Computed values

With r²SCAN, we obtain for cubic NaTaO3 [Pm-3m] an electron band mass of 0.46 m_0.
Calculations on RbHBrCl [Cm] with r2SCAN+rVV10 yield an electron band mass of 0.45 m_0.
With r2SCAN+rVV10, we obtain for C6H13Cl3CoN2 [P21, #4] an electron band mass of 44.00 m_0.
With r²SCAN, we obtain for CaAl2As2O7 [R32, #155] an electron band mass of 1.40 m_0.
Calculations on Rb2PbNpO6 [Fm-3m, #225] with r²SCAN yield an electron band mass of 1.80 m_0.
Calculations on TiFeIrAl [F-43m, #216] with r²SCAN yield an electron band mass of 0.89 m_0.
With r2SCAN+rVV10, we obtain for Cs2Cd2SnTe4 [C2/m, #12] an electron band mass of 0.40 m_0.
With r²SCAN, we obtain for FeAl2S4 [I-4, #82] an electron band mass of 7.30 m_0.